Within PET-OMAD-S+D3(BJ) (machine-learned potential), In2Ga3P3As2 (Cm) is found to have a formation energy from the elements of -0.24 eV/atom.
CsScF4 (I-4m2) was studied in RPBE (remark: doubtful: it relaxed to a cell whose proportions differ from the given one's by over 8%), where its formation energy from the elements equals -3.42 eV/atom.
Al4 Cd1 Mg1 O8 (F-43m, #216) was studied in DFT-PBEsol, where its formation energy from the elements equals -2.80 eV/atom.
Mo3 Pd2 Ru1 Si3 (P3m1, #156) was studied in DFT-PBE, where its formation energy from the elements equals 0.05 eV/atom.